Relaxed structures from a DFT study of interstitial C at the coincidence interface of NiAl(110) with O-terminated α-quartz SiO2(0001)

They can include metastable forms and reference structures, such as a clean host or a free molecule. Learned potentials proposed many of the starting structures, and made any amorphous part.

A slab (Al92Ni92O96Si40, net moment 1.6 μB), relaxed in r2SCAN with the first 54 atoms held:
320
Lattice="8.5906 0 0 0 20.2483 0 0 0 36.5" pbc="T T F"
Si 1.721 12.199 15.049
O 2.204 10.683 15.067
Si 1.805 7.101 15.336
Si 5.924 9.851 15.316
Si 1.688 17.089 15.341
Si 6.051 14.707 15.378
Si 6.151 19.43 15.353
Si 1.35 2.234 15.541
Si 5.831 4.633 15.468
O 5.475 0.411 16.125
O 1.165 8.38 16.137
O 6.087 8.532 16.229
O 5.422 11.062 16.289
O 6.557 13.489 16.318
O 2.344 15.921 16.283
O 1.01 3.581 16.354
O 2.326 6.003 16.386
O 5.229 15.69 16.383
O 0.728 17.831 16.438
O 6.41 18.176 16.367
O 6.87 3.853 16.504
Al 2.36 9.73 16.47
O 1.416 0.973 16.603
O 4.889 5.296 16.65
O 1.46 12.817 16.575
Al 8.49 4.444 17.481
Al 3.287 5 17.531
Al 5.874 12.322 17.498
Al 5.809 16.915 17.548
Al 3.006 16.685 17.829
Al 0.069 16.781 17.811
Al 0.117 0.612 17.944
Al 2.833 0.674 17.907
Al 5.644 0.659 17.853
Al 0.334 8.46 17.875
Al 0.188 12.48 17.932
Al 2.891 12.56 17.924
Ni 1.487 14.754 17.912
Al 5.774 8.43 17.958
Ni 4.417 14.513 18.017
Ni 7.367 14.653 18.017
Al 5.869 4.613 18.116
Ni 4.17 10.477 18.078
Ni 1.561 18.764 18.133
Ni 7.201 18.951 18.122
Ni 7.101 2.482 18.219
Ni 1.925 3.15 18.195
Ni 1.363 6.28 18.234
Ni 4.206 18.799 18.171
Ni 4.3 2.659 18.31
Ni 7.466 6.517 18.319
Ni 7.521 10.481 18.267
Ni 2.962 8.428 18.371
Ni 1.549 10.507 18.466
O 3.617 18.618 6.504
O 4.513 12.818 6.593
O 8.093 16.006 6.605
O 0.291 10.148 6.721
O 0.013 0.394 6.843
O 4.61 2.854 6.843
O 8.559 5.292 6.85
O 4.346 7.27 6.869
O 5.251 11.877 7.676
O 0.923 4.362 7.766
O 5.015 16.924 7.787
O 0.913 19.724 7.818
O 5.27 1.829 7.904
O 0.966 9.303 7.918
Si 7.527 16.322 8.05
Si 3.849 18.121 8.016
O 5.217 6.63 8.066
Si 4.05 12.869 8.142
Si 8.336 10.337 8.232
O 6.293 17.474 8.174
Si 8.288 0.369 8.429
Si 4.066 2.82 8.364
Si 8.297 5.2 8.44
Si 3.971 7.627 8.401
O 2.629 12.286 8.579
O 6.916 9.771 8.677
O 6.963 14.952 8.742
O 2.58 17.4 8.699
O 2.62 2.279 8.757
O 7.056 4.424 9.07
O 2.669 7.039 9.105
O 4.365 9.04 9.065
O 0.115 11.643 9.105
O 4.423 14.099 9.107
O 8.553 17.044 9.089
O 4.403 19.227 9.071
O 7.014 19.921 9.055
O 0.128 1.601 9.385
O 4.447 3.979 9.423
O 0.093 6.423 9.421
Si 5.734 9.573 9.748
Si 1.529 12.128 9.747
Si 5.808 14.618 9.795
Si 1.382 17.335 9.763
Si 5.695 19.638 9.928
Si 1.564 2.075 9.953
Si 5.845 4.386 10.129
Si 1.427 6.998 10.13
O 5.403 10.953 10.512
O 1.347 13.519 10.523
O 1.288 18.726 10.609
O 5.352 0.792 10.681
O 1.102 8.477 10.688
O 5.471 15.914 10.689
O 1.327 3.462 10.761
O 5.668 5.838 10.815
O 6.234 8.46 10.813
O 2.006 10.988 10.791
O 6.306 13.432 10.78
O 1.711 16.15 10.816
O 2.146 0.96 10.963
O 6.002 18.516 11.057
O 6.157 3.274 11.266
O 1.823 6 11.357
Si 1.655 9.666 11.636
Si 5.829 12.11 11.555
Si 1.589 14.736 11.551
Si 6.063 7.129 11.689
Si 5.789 17.075 11.745
Si 1.777 19.814 11.688
Si 5.725 1.824 11.848
Si 1.515 4.524 11.953
O 3.014 9.156 12.329
O 2.978 14.536 12.37
O 7.461 6.892 12.468
O 7.065 11.63 12.459
O 4.532 12.421 12.477
O 0.286 14.745 12.535
O 3.07 19.316 12.512
O 7.151 16.767 12.576
O 4.382 2.007 12.742
O 0.518 10.002 12.729
O 4.488 17.107 12.728
O 0.58 20.116 12.729
O 6.929 1.28 12.766
O 0.125 4.592 12.815
O 4.872 7.338 12.762
O 2.749 4.113 12.925
Si 3.886 13.625 13.338
Si 3.948 8.472 13.431
Si 8.174 15.881 13.443
Si 8.122 11.023 13.493
Si 3.876 18.369 13.532
Si 8.121 0.66 13.641
Si 8.047 5.869 13.561
Si 3.683 3.058 13.719
O 0.822 16.733 14.042
O 4.851 9.607 14.132
O 5.102 14.36 14.113
O 5.176 19.108 14.118
O 0.359 12.251 14.18
O 0.23 1.899 14.435
O 0.664 6.549 14.374
O 4.873 3.827 14.499
O 2.901 13.115 14.499
O 6.825 5.527 14.576
O 3.068 7.731 14.569
O 7.354 10.219 14.66
O 7.587 19.859 14.744
O 2.796 2.309 14.84
O 7.402 15.331 14.754
O 2.925 17.974 14.786
Ni 7.176 16.689 19.714
Ni 4.483 12.618 19.762
Ni 7.215 12.614 19.832
Ni 1.523 16.654 19.85
Ni 4.454 16.68 19.78
Ni 7.22 0.531 19.925
Al 0.12 14.623 19.904
Al 2.965 14.638 19.872
Al 5.851 14.647 19.9
Ni 1.515 0.436 19.987
Ni 4.362 0.495 19.997
Al 0.156 2.541 19.963
Ni 7.338 4.531 20.025
Ni 4.301 4.554 20.014
Al 5.812 6.53 20.039
Al 2.99 6.612 20.004
Ni 7.273 8.549 19.996
Al 5.834 10.589 19.98
Ni 1.552 12.593 20.02
Al 0.059 18.7 19.988
Al 5.803 18.744 19.994
Al 5.798 2.545 20.132
Ni 1.556 4.58 20.134
Ni 4.517 8.579 20.127
Al 2.92 18.691 20.058
Al 2.91 2.479 20.176
Al 0.157 6.574 20.217
Ni 1.482 8.598 20.247
Al 0.077 10.597 20.238
Al 3.064 10.561 20.167
Ni 1.546 14.637 21.888
Ni 7.24 14.643 21.922
Ni 4.418 14.662 21.893
Al 0.064 16.657 21.899
Al 2.978 16.657 21.905
Al 5.837 16.677 21.911
Al 0.075 0.479 22.004
Al 2.945 0.461 22.05
Al 5.826 0.481 22.024
Ni 7.285 2.512 22.039
Ni 4.405 6.539 22.048
Al 0.08 12.639 22.015
Al 3.021 12.638 21.993
Al 5.817 12.638 21.954
Ni 1.485 18.679 22.014
Ni 4.406 18.681 21.999
Ni 7.245 18.702 22.018
Ni 1.485 2.5 22.092
Ni 4.384 2.498 22.087
Al 0.109 4.534 22.112
Al 2.959 4.533 22.114
Al 5.828 4.525 22.069
Ni 7.231 6.53 22.095
Ni 1.593 6.567 22.135
Al 3.006 8.572 22.135
Al 5.858 8.563 22.106
Ni 1.58 10.613 22.129
Ni 4.454 10.598 22.115
Ni 7.194 10.626 22.1
Al 0.075 8.577 22.154
Al 0.104 14.644 23.947
Al 2.972 14.65 23.944
Ni 1.535 16.667 23.906
Ni 1.509 0.491 24.044
Ni 1.568 12.61 24.027
Ni 7.213 12.63 24.042
Al 5.817 14.66 23.961
Ni 4.407 16.69 23.975
Ni 7.233 16.674 23.999
Al 0.091 18.702 24.025
Al 2.948 18.702 24.008
Al 5.823 18.7 24.035
Ni 4.404 0.479 24.054
Ni 7.249 0.49 24.063
Al 0.095 2.518 24.106
Al 2.953 2.505 24.101
Al 5.83 2.498 24.092
Ni 4.394 4.507 24.109
Ni 7.259 4.536 24.144
Al 2.997 6.548 24.148
Al 5.818 6.541 24.134
Al 0.104 6.553 24.12
Ni 7.252 8.575 24.143
Al 0.093 10.607 24.081
Al 2.991 10.6 24.107
Al 5.834 10.607 24.127
Ni 4.42 12.624 24.092
Ni 1.542 4.545 24.151
Ni 1.544 8.581 24.155
Ni 4.422 8.566 24.156
Ni 7.284 14.678 25.945
Al 0.176 16.663 25.926
Al 2.947 0.483 26.046
Al 0.094 12.637 25.99
Ni 1.547 14.624 25.968
Ni 4.353 14.684 25.956
Al 2.913 16.678 25.959
Ni 4.334 18.697 26.012
Ni 7.294 18.667 26.037
Al 5.828 0.415 26.108
Al 0.108 0.488 26.058
Ni 1.543 2.523 26.126
Ni 4.396 2.481 26.126
Ni 7.249 2.494 26.099
Al 5.784 4.522 26.123
Ni 1.562 6.545 26.123
Ni 7.255 6.523 26.128
Ni 1.522 10.615 26.079
Ni 4.412 10.602 26.101
Ni 7.267 10.628 26.088
Al 3.002 12.62 26.115
Al 5.785 16.669 26.095
Ni 1.533 18.719 26.056
Al 0.128 4.548 26.168
Al 2.99 4.527 26.181
Ni 4.394 6.568 26.203
Al 0.101 8.557 26.152
Al 2.966 8.589 26.155
Al 5.847 8.581 26.162
Al 5.779 12.708 26.209
Ni 1.481 12.637 27.921
Ni 7.354 12.605 27.94
Ni 4.181 16.59 27.946
Ni 7.462 16.672 27.857
Ni 1.565 0.467 27.983
Ni 4.337 0.485 28.024
Ni 7.294 0.498 28.023
Ni 7.213 4.482 28.03
Ni 5.876 14.759 27.953
Ni 1.493 16.684 28.03
Ni 5.784 18.544 27.977
Ni 1.536 4.498 28.147
Ni 0.111 6.592 28.125
Ni 1.51 8.62 28.055
Ni 7.316 8.629 28.069
Ni 4.38 8.66 28.072
Al 5.872 10.614 28.149
Al 0.07 14.596 28.054
Al 2.979 14.576 28.076
Al 0.076 18.775 28.105
Al 0.114 2.466 28.205
Al 2.967 2.507 28.246
Al 5.816 2.461 28.172
Ni 4.452 4.579 28.201
Al 5.905 6.657 28.215
Al 0.12 10.64 28.224
Al 2.932 10.649 28.155
Al 3.025 18.686 28.167
Al 2.872 6.582 28.269
Al 5.861 16.718 29.566
Al 5.835 20.021 29.697
Al 8.572 5.073 29.885
Al 0.001 16.677 29.951
Al 5.943 4.587 30.082

A slab (Al92CNi92O96Si40, net moment 1.6 μB), relaxed in r2SCAN with the first 54 atoms held:
321
Lattice="8.5906 0 0 0 20.2483 0 0 0 36.5" pbc="T T F"
Si 1.721 12.199 15.049
O 2.204 10.683 15.067
Si 1.805 7.101 15.336
Si 5.924 9.851 15.316
Si 1.688 17.089 15.341
Si 6.051 14.707 15.378
Si 6.151 19.43 15.353
Si 1.35 2.234 15.541
Si 5.831 4.633 15.468
O 5.475 0.411 16.125
O 1.165 8.38 16.137
O 6.087 8.532 16.229
O 5.422 11.062 16.289
O 6.557 13.489 16.318
O 2.344 15.921 16.283
O 1.01 3.581 16.354
O 2.326 6.003 16.386
O 5.229 15.69 16.383
O 0.728 17.831 16.438
O 6.41 18.176 16.367
O 6.87 3.853 16.504
Al 2.36 9.73 16.47
O 1.416 0.973 16.603
O 4.889 5.296 16.65
O 1.46 12.817 16.575
Al 8.49 4.444 17.481
Al 3.287 5 17.531
Al 5.874 12.322 17.498
Al 5.809 16.915 17.548
Al 3.006 16.685 17.829
Al 0.069 16.781 17.811
Al 0.117 0.612 17.944
Al 2.833 0.674 17.907
Al 5.644 0.659 17.853
Al 0.334 8.46 17.875
Al 0.188 12.48 17.932
Al 2.891 12.56 17.924
Ni 1.487 14.754 17.912
Al 5.774 8.43 17.958
Ni 4.417 14.513 18.017
Ni 7.367 14.653 18.017
Al 5.869 4.613 18.116
Ni 4.17 10.477 18.078
Ni 1.561 18.764 18.133
Ni 7.201 18.951 18.122
Ni 7.101 2.482 18.219
Ni 1.925 3.15 18.195
Ni 1.363 6.28 18.234
Ni 4.206 18.799 18.171
Ni 4.3 2.659 18.31
Ni 7.466 6.517 18.319
Ni 7.521 10.481 18.267
Ni 2.962 8.428 18.371
Ni 1.549 10.507 18.466
O 3.623 18.617 6.5
O 4.515 12.817 6.594
O 8.094 16.005 6.606
O 0.292 10.146 6.721
O 0.007 0.392 6.843
O 4.614 2.853 6.846
O 8.56 5.289 6.85
O 4.346 7.272 6.868
O 5.253 11.876 7.678
O 0.924 4.36 7.767
O 5.014 16.923 7.79
O 0.911 19.724 7.816
O 5.274 1.829 7.908
O 0.966 9.303 7.919
Si 3.85 18.123 8.014
O 5.216 6.631 8.066
Si 4.051 12.869 8.143
Si 7.527 16.323 8.051
Si 8.336 10.337 8.232
O 6.293 17.475 8.172
Si 8.287 0.368 8.43
Si 4.067 2.819 8.366
Si 8.297 5.199 8.44
Si 3.97 7.628 8.401
O 2.63 12.286 8.58
O 6.917 9.771 8.678
O 6.963 14.954 8.744
O 2.581 17.403 8.696
O 2.622 2.278 8.758
O 7.056 4.423 9.071
O 2.669 7.041 9.106
O 4.365 9.042 9.065
O 0.116 11.644 9.104
O 4.424 14.1 9.106
O 8.554 17.045 9.089
O 4.404 19.23 9.068
O 7.017 19.917 9.06
O 0.129 1.6 9.384
O 4.448 3.979 9.425
O 0.093 6.422 9.421
Si 5.735 9.574 9.749
Si 1.53 12.128 9.747
Si 5.807 14.618 9.796
Si 1.384 17.335 9.762
Si 5.695 19.638 9.929
Si 1.565 2.074 9.953
Si 5.846 4.386 10.13
Si 1.427 6.998 10.13
O 5.404 10.953 10.512
O 1.348 13.518 10.524
O 1.29 18.725 10.61
O 5.352 0.793 10.682
O 1.101 8.476 10.689
O 5.469 15.914 10.691
O 1.327 3.461 10.762
O 5.67 5.837 10.816
O 6.233 8.461 10.813
O 2.006 10.986 10.79
O 6.306 13.433 10.781
O 1.714 16.149 10.814
O 2.146 0.959 10.964
O 5.997 18.516 11.059
O 6.158 3.274 11.268
O 1.823 5.999 11.356
Si 1.654 9.666 11.636
Si 5.829 12.111 11.556
Si 1.589 14.736 11.551
Si 6.063 7.13 11.69
Si 5.787 17.074 11.747
Si 1.778 19.813 11.689
Si 5.726 1.824 11.849
Si 1.515 4.524 11.953
O 3.014 9.156 12.33
O 2.978 14.537 12.371
O 7.461 6.893 12.47
O 7.064 11.631 12.46
O 4.531 12.421 12.476
O 0.285 14.747 12.534
O 3.071 19.316 12.513
O 7.15 16.768 12.577
O 4.382 2.006 12.743
O 0.517 10.003 12.729
O 4.486 17.105 12.731
O 0.58 20.114 12.73
O 6.929 1.279 12.766
O 0.124 4.592 12.814
O 4.872 7.338 12.763
O 2.748 4.112 12.925
Si 3.886 13.626 13.338
Si 3.948 8.472 13.431
Si 8.174 15.882 13.443
Si 8.122 11.024 13.493
Si 3.876 18.369 13.533
Si 8.122 0.66 13.641
Si 8.047 5.869 13.561
Si 3.683 3.058 13.72
O 0.822 16.733 14.042
O 4.851 9.607 14.132
O 5.101 14.36 14.113
O 5.176 19.107 14.118
O 0.359 12.252 14.18
O 0.231 1.899 14.434
O 0.665 6.548 14.374
O 4.873 3.827 14.499
O 2.901 13.115 14.5
O 6.825 5.527 14.576
O 3.068 7.731 14.57
O 7.354 10.219 14.66
O 7.588 19.859 14.745
O 2.797 2.309 14.84
O 7.402 15.331 14.754
O 2.925 17.975 14.787
Ni 7.178 16.687 19.719
Ni 4.481 12.619 19.766
Ni 7.212 12.618 19.828
Ni 1.524 16.649 19.848
Ni 4.454 16.678 19.778
Ni 7.226 0.53 19.932
Al 0.12 14.618 19.903
Al 2.964 14.634 19.871
Al 5.85 14.644 19.899
Ni 1.516 0.438 19.992
Ni 4.362 0.49 19.996
Al 0.16 2.538 19.963
Ni 7.341 4.527 20.02
Ni 4.301 4.554 20.009
Al 5.811 6.528 20.032
Al 2.991 6.612 19.999
Ni 7.271 8.547 19.994
Al 5.835 10.591 19.988
Ni 1.551 12.591 20.023
Al 0.063 18.697 19.988
Al 5.803 18.741 19.993
Al 5.797 2.541 20.129
Ni 1.559 4.577 20.134
Ni 4.518 8.582 20.122
Al 2.92 18.689 20.059
Al 2.916 2.476 20.177
Al 0.155 6.569 20.214
Ni 1.477 8.595 20.243
Al 0.073 10.597 20.241
Al 3.062 10.561 20.171
Ni 1.544 14.634 21.886
Ni 7.239 14.639 21.916
Ni 4.415 14.653 21.892
Al 0.068 16.651 21.898
Al 2.978 16.652 21.904
Al 5.835 16.67 21.91
Al 0.083 0.472 22.016
Al 5.831 0.47 22.027
Ni 7.284 2.495 22.029
Ni 4.411 6.541 22.035
Al 0.075 12.633 22.02
Al 3.015 12.629 22.002
Al 5.816 12.628 21.961
Ni 1.488 18.675 22.017
Ni 4.405 18.677 22
Ni 7.252 18.69 22.014
Al 2.948 0.456 22.056
Ni 1.492 2.497 22.092
Ni 4.398 2.488 22.093
Al 0.103 4.524 22.107
Al 2.982 4.525 22.108
Al 5.826 4.518 22.063
Ni 7.224 6.521 22.086
Ni 1.593 6.551 22.121
Al 0.072 8.568 22.149
Al 2.996 8.568 22.126
Al 5.858 8.56 22.101
Ni 1.569 10.603 22.14
Ni 4.447 10.589 22.127
Ni 7.198 10.613 22.122
Al 0.101 14.633 23.948
Al 2.966 14.638 23.948
Ni 1.534 16.655 23.907
Ni 1.556 12.6 24.038
Al 5.815 14.647 23.961
Ni 4.404 16.674 23.969
Ni 7.238 16.657 23.991
Al 0.1 18.694 24.029
Al 2.946 18.694 24.009
Al 5.83 18.685 24.026
Ni 1.518 0.492 24.068
Ni 4.416 0.469 24.061
Ni 7.255 0.481 24.077
Al 0.087 2.509 24.1
Al 2.975 2.492 24.099
Al 5.847 2.489 24.102
Ni 1.566 4.531 24.106
Ni 4.427 4.499 24.141
Ni 7.227 4.533 24.138
Al 0.09 6.547 24.103
Al 3.008 6.544 24.112
Al 5.816 6.542 24.135
Ni 1.527 8.574 24.149
Ni 4.41 8.57 24.129
Ni 7.253 8.577 24.139
Al 0.089 10.598 24.101
Al 2.974 10.594 24.121
Al 5.825 10.605 24.137
Ni 4.41 12.614 24.106
Ni 7.211 12.617 24.057
Ni 7.283 14.666 25.948
Al 0.177 16.657 25.929
Ni 1.582 6.562 26.046
Al 0.082 12.623 26.004
Ni 1.539 14.614 25.973
Ni 4.346 14.674 25.96
Al 2.913 16.668 25.963
Ni 4.342 18.682 25.989
Ni 7.298 18.657 26.025
Al 5.836 0.403 26.106
Al 0.106 0.466 26.082
Al 2.986 0.473 26.068
Ni 1.553 2.477 26.087
Ni 4.443 2.473 26.132
Ni 7.249 2.483 26.132
Al 0.155 4.546 26.056
Al 2.993 4.502 26.14
Ni 7.228 6.559 26.133
Al 2.957 8.591 26.143
Al 5.8 8.575 26.131
Ni 1.498 10.586 26.127
Ni 4.394 10.602 26.111
Ni 7.254 10.595 26.115
Al 2.983 12.611 26.126
Al 5.787 16.653 26.082
Ni 1.544 18.713 26.078
Al 5.826 4.533 26.224
Ni 4.369 6.56 26.176
Al 0.091 8.537 26.18
Al 5.77 12.701 26.218
Ni 1.461 12.637 27.938
Ni 4.195 16.575 27.944
Ni 7.451 16.663 27.853
Ni 5.783 18.537 27.937
Ni 1.613 0.403 27.992
Ni 7.597 4.314 28.041
Ni 1.551 4.433 28.026
Ni 0.164 6.451 28.045
Ni 7.338 12.611 27.954
Ni 5.877 14.76 27.962
Ni 1.491 16.696 28.037
Ni 4.432 0.526 28.069
Ni 7.223 0.529 28.057
Ni 7.199 8.6 28.078
Ni 1.509 8.658 28.126
Ni 4.352 8.663 28.067
Al 0.065 14.599 28.065
Al 2.967 14.576 28.082
Al 0.042 18.785 28.107
Al 0.215 2.337 28.221
Al 2.967 2.463 28.225
Al 2.771 6.594 28.242
Al 5.75 6.626 28.214
Al 5.837 10.629 28.163
Al 2.928 10.673 28.175
Al 3.083 18.684 28.167
Al 5.823 2.621 28.277
Ni 4.193 4.591 28.255
Al 0.075 10.643 28.255
C 5.946 4.684 28.952
Al 5.862 16.768 29.585
Al 0.025 7.928 29.815
Al 5.871 19.88 29.75
Al 7.52 5.531 29.987
Al 8.578 16.701 29.951
